Calculated properties

| Formula | Symmetry | Theory | Remark | Result | lab value |
|---|---|---|---|---|---|
| wolframite-type ZnMoO4 | - | hybrid DFT (HSE06) | - | high-frequency dielectric constant 4.94; index of refraction (n) 2.22; optical birefringence 0.199; below-bandgap Fresnel reflectance 0.144; α_e 8.86 Å³ per formula unit | - |
| half-Heusler LiZnAs | F-43m | DFT (r2SCAN) | - | high-frequency dielectric constant 10.2; vibrational part of the static dielectric constant 5.70; index of refraction (n) 3.20; optical birefringence 0.000; below-bandgap Fresnel reflectance 0.274; α_e 9.27 Å³ per formula unit | - |
| CaAgF4 | I4/mcm | hybrid DFT (HSE06) | - | high-frequency dielectric constant 2.61; index of refraction (n) 1.62; optical birefringence 0.078; below-bandgap Fresnel reflectance 0.056; α_e 6.85 Å³ per formula unit | - |
| CdSe | P42/mnm | r2SCAN and r2SCAN+rVV10 | has imaginary modes | high-frequency dielectric constant 6.06; vibrational part of the static dielectric constant 3.09; index of refraction (n) 2.46; optical birefringence 0.046; below-bandgap Fresnel reflectance 0.178; α_e 8.94 Å³ per formula unit | CdSe (hexagonal, 6mm, P63mc): refractive index 2.54 (at 1150 nm, uniaxial); CdSe (wurtzite, P63mc): electronic permittivity 6.1 (averaged), size of the birefringence 0.019 (single crystal) |
| Hf2Pd2InSb | I-42d | DFT (r2SCAN) | - | high-frequency dielectric constant 18.5; vibrational part of the static dielectric constant 4.11; index of refraction (n) 4.30; optical birefringence 0.013; below-bandgap Fresnel reflectance 0.388; α_e 25.8 Å³ per formula unit | - |
| Cd2ZnSe3 | Imm2 | r2SCAN and r2SCAN+rVV10 | - | high-frequency dielectric constant 6.52; vibrational part of the static dielectric constant 3.29; index of refraction (n) 2.55; optical birefringence 0.011; below-bandgap Fresnel reflectance 0.191; α_e 24.4 Å³ per formula unit | - |
| Na5Fe3F14 | P21/c | r2SCAN+U and HSE06 | has imaginary modes | high-frequency dielectric constant 2.12; index of refraction (n) 1.45; optical birefringence 0.010; below-bandgap Fresnel reflectance 0.034; α_e 18.0 Å³ per formula unit; ω_LO,max 629 1/cm | - |
| Cu2BeGeS4 | I-42m | DFT (r2SCAN) | - | high-frequency dielectric constant 7.87; vibrational part of the static dielectric constant 2.11; index of refraction (n) 2.81; optical birefringence 0.157; below-bandgap Fresnel reflectance 0.225; α_e 22.8 Å³ per formula unit | - |
| KBiS2 | R-3m | r2SCAN and r2SCAN+rVV10 | - | high-frequency dielectric constant 6.95; vibrational part of the static dielectric constant 34.1; index of refraction (n) 2.64; optical birefringence 0.756; below-bandgap Fresnel reflectance 0.202; α_e 17.0 Å³ per formula unit | - |
| KBe2(BO3)F2 | R32 | DFT (r2SCAN) | - | high-frequency dielectric constant 2.15; vibrational part of the static dielectric constant 3.07; index of refraction (n) 1.47; optical birefringence 0.081; below-bandgap Fresnel reflectance 0.036; α_e 6.92 Å³ per formula unit | refractive index 1.401 (single crystal, at 589.3 nm, along c), size of the birefringence 0.08 (single crystal, at 200 nm) |
| CaCoP2O7 | P-1 | hybrid DFT (HSE06) | - | high-frequency dielectric constant 2.86; index of refraction (n) 1.69; optical birefringence 0.017; below-bandgap Fresnel reflectance 0.066; α_e 11.5 Å³ per formula unit | - |
| C2H6K3O8P | P-1 | hybrid DFT (HSE06) | - | high-frequency dielectric constant 2.21; index of refraction (n) 1.49; optical birefringence 0.059; below-bandgap Fresnel reflectance 0.038; α_e 16.2 Å³ per formula unit | - |
| V9S8 | P1 | hybrid DFT (HSE06) | - | high-frequency dielectric constant 15.8; index of refraction (n) 3.98; optical birefringence 1.840; below-bandgap Fresnel reflectance 0.358; α_e 55.7 Å³ per formula unit | - |
| BaAg2GeS4 | I-42m | hybrid DFT (HSE06) | - | high-frequency dielectric constant 5.59; index of refraction (n) 2.37; optical birefringence 0.189; below-bandgap Fresnel reflectance 0.165; α_e 27.4 Å³ per formula unit | - |
| Na2TiF6 | P321 | hybrid DFT (HSE06) | - | high-frequency dielectric constant 1.99; index of refraction (n) 1.41; optical birefringence 0.012; below-bandgap Fresnel reflectance 0.029; α_e 7.29 Å³ per formula unit | refractive index 1.419 (hexagonal, at 589 nm, in the basal plane) |
| ZnZr(SO4)3 | R3c | DFT (r2SCAN) | has imaginary modes | high-frequency dielectric constant 2.66; index of refraction (n) 1.63; optical birefringence 0.023; below-bandgap Fresnel reflectance 0.057; α_e 21.2 Å³ per formula unit; ω_LO,max 1324 1/cm | - |
| IrSb2 | P21/c | DFT (r2SCAN) | - | high-frequency dielectric constant 21.1; vibrational part of the static dielectric constant 8.34; index of refraction (n) 4.60; optical birefringence 0.266; below-bandgap Fresnel reflectance 0.413; α_e 13.9 Å³ per formula unit | - |
| TlAlSe2 | I4/mcm | r2SCAN and r2SCAN+rVV10 | - | high-frequency dielectric constant 7.62; vibrational part of the static dielectric constant 20.8; index of refraction (n) 2.76; optical birefringence 0.105; below-bandgap Fresnel reflectance 0.219; α_e 17.0 Å³ per formula unit | - |
| NiS6F2 | C2/m | hybrid DFT (HSE06) | - | high-frequency dielectric constant 4.47; index of refraction (n) 2.11; optical birefringence 0.602; below-bandgap Fresnel reflectance 0.128; α_e 21.5 Å³ per formula unit | - |
| Na3RhH6 | Pnma | DFT (r2SCAN) | - | high-frequency dielectric constant 3.21; vibrational part of the static dielectric constant 4.71; index of refraction (n) 1.79; optical birefringence 0.044; below-bandgap Fresnel reflectance 0.081; α_e 11.6 Å³ per formula unit | - |
| GaNbF6 | R-3 | DFT (r2SCAN) | has imaginary modes | high-frequency dielectric constant 2.56; index of refraction (n) 1.60; optical birefringence 0.064; below-bandgap Fresnel reflectance 0.053; α_e 11.5 Å³ per formula unit; ω_LO,max 696 1/cm | - |
| LaNbO3(TeO3) | P-1 | DFT (r2SCAN) | - | high-frequency dielectric constant 4.46; vibrational part of the static dielectric constant 13.2; index of refraction (n) 2.11; optical birefringence 0.146; below-bandgap Fresnel reflectance 0.128; α_e 16.8 Å³ per formula unit | - |
| SrGd2O4 | Pnma | DFT (PBEsol) | - | high-frequency dielectric constant 4.61; vibrational part of the static dielectric constant 19.6; index of refraction (n) 2.15; optical birefringence 0.068; below-bandgap Fresnel reflectance 0.133; α_e 13.5 Å³ per formula unit | - |
| GdMnGe2O7 | Cmme | r2SCAN+U and HSE06 | - | high-frequency dielectric constant 3.95; vibrational part of the static dielectric constant 8.07; index of refraction (n) 1.99; optical birefringence 0.110; below-bandgap Fresnel reflectance 0.109; α_e 15.0 Å³ per formula unit | - |